DFT results

When fcc Cu(110)/rhombohedral ZnPtF6(01-12) is calculated with r²SCAN+rVV10 with HSE06 band edges (remark: this method failed a lab check: a barrier's change between two metals on one substrate), the Schottky barrier to the conduction band is 0.854 eV and the Schottky barrier to the valence band is 3.41 eV.
When hexagonal NbSe2(0001)/cubic InP(110) is calculated with r²SCAN+rVV10 with HSE06 band edges (remark: this method failed a lab check: a barrier's change between two metals on one substrate), the Schottky barrier to the conduction band is 0.741 eV and the Schottky barrier to the valence band is 0.641 eV.
When monolayer MoTe2 on Sb(0001) is calculated with r²SCAN+rVV10 with HSE06 band edges (remark: this method failed a lab check: a barrier's change between two contacts, against spectra), the Schottky barrier to the conduction band is 0.341 eV and the Schottky barrier to the valence band is 1.03 eV.
When tetragonal FePd(100)/rhombohedral Th3N4(0001) is calculated with r²SCAN+rVV10 with HSE06 band edges (remark: this method failed a lab check: a barrier's change between two metals on one substrate), the Schottky barrier to the conduction band is 0.325 eV and the Schottky barrier to the valence band is 1.91 eV.
We ran r²SCAN+rVV10 with HSE06 band edges on Cu(111) on BaWO4(101) (scheelite structure) and found that its Schottky barrier to the conduction band is 3.08 eV.
We ran r²SCAN+rVV10 with HSE06 band edges on P-3m1 Sc2C(0001) on F-43m BAs(110), fit 3 (remark: this method failed a lab check: a barrier's change between two metals on one substrate) and found that its Schottky barrier to the conduction band is 1.67 eV and its Schottky barrier to the valence band is 0.0861 eV.
We ran r²SCAN+rVV10 with HSE06 band edges on MoTe2 monolayer contacted by Td-WTe2 (remark: this method failed a lab check: a barrier's change between two contacts, against spectra) and found that its Schottky barrier to the conduction band is 1.01 eV and its Schottky barrier to the valence band is 0.367 eV.
When cubic MgPd(100)/tetragonal Sr4As2O(001) is calculated with r²SCAN+rVV10 with HSE06 band edges (remark: this method failed a lab check: a barrier's change between two metals on one substrate), the Schottky barrier to the conduction band is 0.382 eV and the Schottky barrier to the valence band is 1.37 eV.
When K on InGaAs2(110) is calculated with r²SCAN with HSE06 band edges (remark: this method failed a lab check: a barrier's change between two contacts on one III–V crystal; this method failed a lab check: a barrier's change between two nitrides or other such compounds on Si or Ge), the Schottky barrier to the conduction band is -0.304 eV and the Schottky barrier to the valence band is 0.823 eV.
We ran r²SCAN+rVV10 with HSE06 band edges on Cu(111)/In2O3(110) (bixbyite type) and found that its Schottky barrier to the conduction band is 0.00858 eV.
We ran r²SCAN+rVV10 with HSE06 band edges on tetragonal MoSi2(110)/orthorhombic Sn2S3(001) (remark: this method failed a lab check: a barrier's change between two metals on one substrate) and found that its Schottky barrier to the conduction band is 0.342 eV and its Schottky barrier to the valence band is 0.882 eV.
We ran r²SCAN with HSE06 band edges on NbSi2 on CdSe(0001) (remark: this method failed a lab check: a barrier's change between two contacts on one III–V crystal; this method failed a lab check: a barrier's change between two nitrides or other such compounds on Si or Ge) and found that its Schottky barrier to the conduction band is -0.275 eV and its Schottky barrier to the valence band is 1.69 eV.
When Pm-3n W(100) on Pmc21 AlGaN2(010) [wurtzite (10-10)] is calculated with r²SCAN+rVV10 with HSE06 band edges (remark: this method failed a lab check: a barrier's change between two metals on one substrate), the Schottky barrier to the conduction band is 1.73 eV and the Schottky barrier to the valence band is 2.66 eV.
We ran r²SCAN+rVV10 with HSE06 band edges on cubic RuAl(110)/orthorhombic In4Te3(010), coincidence cell 2 (remark: this method failed a lab check: a barrier's change between two metals on one substrate) and found that its Schottky barrier to the conduction band is 0.0681 eV and its Schottky barrier to the valence band is 0.398 eV.
We ran r²SCAN+rVV10 with HSE06 band edges on P21/m HfTe3(001) on Pnma GdScO3(001) (remark: this method failed a lab check: a barrier's change between two metals on one substrate; 4f levels left out) and found that its Schottky barrier to the conduction band is 4.90 eV and its Schottky barrier to the valence band is 1.38 eV.
We ran r²SCAN+rVV10 with HSE06 band edges on Fe(110)/valentinite-structured Sb2O3(100) and found that its Schottky barrier to the conduction band is 1.03 eV.
When P6422 TaSi2(0001) on P-3m1 La2O3(0001) is calculated with r²SCAN+rVV10 with HSE06 band edges (remark: this method failed a lab check: a barrier's change between two metals on one substrate), the Schottky barrier to the conduction band is 1.67 eV and the Schottky barrier to the valence band is 3.60 eV.
We ran r²SCAN+rVV10 with HSE06 band edges on fcc Au(111)/orthorhombic MgB4(100) (remark: this method failed a lab check: a barrier's change between two metals on one substrate) and found that its Schottky barrier to the conduction band is 1.28 eV and its Schottky barrier to the valence band is -0.605 eV.
We ran r²SCAN+rVV10 with HSE06 band edges on P-3m1 Co2AlSi2(0001) on Fd-3m C(111) (remark: this method failed a lab check: a barrier's change between two metals on one substrate) and found that its Schottky barrier to the conduction band is 4.05 eV and its Schottky barrier to the valence band is 1.25 eV.
We ran r²SCAN+rVV10 with HSE06 band edges on tetragonal MoO2(100)/cubic CdSe(110) (remark: this method failed a lab check: a barrier's change between two metals on one substrate) and found that its Schottky barrier to the conduction band is 0.237 eV and its Schottky barrier to the valence band is 1.15 eV.
When fcc Ag(100)/orthorhombic LaYO3(100) is calculated with r²SCAN+rVV10 with HSE06 band edges (remark: this method failed a lab check: a barrier's change between two metals on one substrate), the Schottky barrier to the conduction band is 2.99 eV and the Schottky barrier to the valence band is 3.36 eV.
When tetragonal W2B(101)/zinc-blende AlSb(110) is calculated with r²SCAN+rVV10 with HSE06 band edges (remark: this method failed a lab check: a barrier's change between two metals on one substrate), the Schottky barrier to the conduction band is 0.996 eV and the Schottky barrier to the valence band is 0.558 eV.
We ran r²SCAN+rVV10 with HSE06 band edges on tetragonal CoPt(100)/cubic AlAs(110), coincidence cell 2 (remark: this method failed a lab check: a barrier's change between two metals on one substrate) and found that its Schottky barrier to the conduction band is 0.907 eV and its Schottky barrier to the valence band is 1.07 eV.
We ran r²SCAN+rVV10 with HSE06 band edges on orthorhombic ScSi(111)/cubic Sc2O3(110) (remark: this method failed a lab check: a barrier's change between two metals on one substrate) and found that its Schottky barrier to the conduction band is 1.30 eV and its Schottky barrier to the valence band is 4.39 eV.